First-principles data

formula  symmetry  system  theory  result
ZrRh  Cmcm  -  r2SCAN  D(E) averaged from about 0.2 eV below to about 0.2 eV above E_F 0.701 states/eV per atom; average band velocity magnitude at E_F 4.050 10⁵ m/s; direction-averaged Drude plasma frequency 4.444 eV; directionally averaged resistivity–mean free path product 11.80 10⁻¹⁶ Ω m²
Cu2IrHg  P4/mmm  -  r2SCAN+SOC  D(E) averaged from about 0.2 eV below to about 0.2 eV above E_F 0.540 states/eV per atom; average band velocity magnitude at E_F 4.359 10⁵ m/s
HfZrNb2Ge2  I4mm  -  OFR2  D(E) averaged from about 0.2 eV below to about 0.2 eV above E_F 0.482 states/eV per atom
Sr2RhGaN  P4/mmm  -  optPBE-vdW  D(E) averaged from about 0.2 eV below to about 0.2 eV above E_F 0.625 states/eV per atom
BaAgGa3  I4mm  +2.4% biaxial strain in the (001) plane, other dimensions held  BLYP  D(E) averaged from about 0.2 eV below to about 0.2 eV above E_F 0.520 states/eV per atom; total energy per atom referenced to zero strain 6.122 meV/atom; mean in-plane normal stress in the tension-positive convention 1.617 GPa
BaAgGe3  I4mm  -  HSE06  D(E) averaged from about 0.2 eV below to about 0.2 eV above E_F 0.181 states/eV per atom
V3B4  Immm  on the lattice of Ti3B4  PBEsol  D(E) averaged from about 0.2 eV below to about 0.2 eV above E_F 0.502 states/eV per atom
nickel monosilicide (NiSi)  C2/m  on the lattice of PtSi  HSE12s  D(E) averaged from about 0.2 eV below to about 0.2 eV above E_F 0.370 states/eV per atom; average band velocity magnitude at E_F 8.631 10⁵ m/s
1T-TaS2  P-3m1  +2.4% uniaxial strain along [11-20]  r2SCAN+D3(BJ)  D(E) averaged from about 0.2 eV below to about 0.2 eV above E_F 0.530 states/eV per atom; average band velocity magnitude at E_F 5.168 10⁵ m/s; total energy per atom referenced to zero strain 5.285 meV/atom; σ_uniaxial (tensile > 0) 3.561 GPa
MgRh5  P-62m  -  r2SCAN  D(E) averaged from about 0.2 eV below to about 0.2 eV above E_F 1.148 states/eV per atom; direction-averaged Drude plasma frequency 3.392 eV; basal-plane Drude plasma energy ħω_p 3.266 eV; Drude plasma energy ħω_p along the c axis 3.631 eV; directionally averaged resistivity–mean free path product 14.22 10⁻¹⁶ Ω m²; ρλ figure of merit for basal-plane transport 15.11 10⁻¹⁶ Ω m²
DyCuP2  I-4m2  -  r2SCAN  D(E) averaged from about 0.2 eV below to about 0.2 eV above E_F 0.536 states/eV per atom; average band velocity magnitude at E_F 2.193 10⁵ m/s; degree of spin polarisation around E_F -62.22 %; largest single-site spin moment (m_max) 4.609 μ_B
ruthenium monosilicide (RuSi)  Immm  -  PBEsol  D(E) averaged from about 0.2 eV below to about 0.2 eV above E_F 0.413 states/eV per atom; average band velocity magnitude at E_F 4.402 10⁵ m/s
NbCo4Al  F-43m  -  vdW-DF  D(E) averaged from about 0.2 eV below to about 0.2 eV above E_F 1.294 states/eV per atom
PdCuSb2  P-3m1  on the lattice of PdAuSb2  vdW-DF2  D(E) averaged from about 0.2 eV below to about 0.2 eV above E_F 0.443 states/eV per atom; average band velocity magnitude at E_F 6.668 10⁵ m/s
HfCuGe  P63mc  on the lattice of HfCuSn  HSE06  D(E) averaged from about 0.2 eV below to about 0.2 eV above E_F 0.228 states/eV per atom
Ti3Mg2  R-3m  -  WC  D(E) averaged from about 0.2 eV below to about 0.2 eV above E_F 1.293 states/eV per atom; degree of spin polarisation around E_F 0.44 %; largest single-site spin moment (m_max) 0.743 μ_B